Calculated properties

GGA-PBEsol predicts that a V_C⁰ center (site 3 of 3) in Zr8C3N5 (Cm) (48-atom cell, from the pure elements) has a formation energy E_f of 1.24 eV. SevenNet-0 (machine-learned potential) predicts that a neutral Mo-on-Si antisite in TiMoSi (Pnma) (24-atom cell, from the pure elements) has a formation energy E_f of 2.72 eV. HSE06 gives a V_Ag⁰ center (site 2 of 4) in BiIn2Ag9 (P4/mmm) (24-atom cell, from the pure elements) (remark: doubtful: it includes the strain energy of another functional's geometry) a formation energy E_f of 0.69 eV. GGA-PBEsol predicts that a V_Zn⁰ center (next to 1 As, 1 Br and 2 I) in Zn3AsBr2I (Pm) (28-atom cell, from the pure elements) has a formation energy E_f of 1.64 eV. r²SCAN+D3(BJ) gives a V_Nb⁰ center (8-fold site) in CuRu4Nb3 (I4/mmm) (32-atom cell, from the pure elements) a formation energy E_f of 3.52 eV. GGA-PBEsol predicts that a neutral Ga vacancy in Ba3Zn4Ga2 (C2/m) (27-atom cell, from the pure elements) has a formation energy E_f of 1.00 eV. LDA predicts that a V_As⁰ center (site 3 of 3) in Ga2In5P4As3 (Cm) (42-atom cell, from the pure elements) (remark: doubtful: it includes the strain energy of another functional's geometry) has a formation energy E_f of 2.36 eV. PET-OMAD-S (machine-learned potential) predicts that a V_Cd⁰ center (site 1 of 4) in Cd8STe7 (Amm2) (32-atom cell, from the pure elements) has a formation energy E_f of 2.28 eV.